Within a photodiode's simulation (drift-diffusion, with HSE06's gap and AMSET on r2SCAN's bands), orthorhombic barium metasilicate (BaSiO3) (P212121) is found to have a bandwidth-efficiency product (BEP) of 0.00 GHz and a quantum efficiency at a wavelength of 193 nm of 0.00 %.
Within a photodiode's simulation (drift-diffusion, with HSE06's gap and AMSET on r2SCAN's bands), monoclinic GeNa2S3 (P21/c) is found to have a bandwidth-efficiency product (BEP) of 0.00 GHz and a quantum efficiency at a wavelength of 355 nm of 0.00 %.
Within a photodiode's simulation (drift-diffusion, with HSE06's gap and carriers and r2SCAN+rVV10's spectrum), tetragonal hafnium germanate (HfGeO4) (I41/a) is found to have a bandwidth-efficiency product (BEP) of 0.00 GHz and a quantum efficiency at a wavelength of 980 nm of 0.00 %.
CdSiN2 (Pna21) was studied in a photodiode's simulation (drift-diffusion, with HSE06's gap and AMSET on r2SCAN's bands), where its bandwidth-efficiency product (BEP) equals 0.00 GHz and its quantum efficiency at a wavelength of 470 nm equals 0.00 %.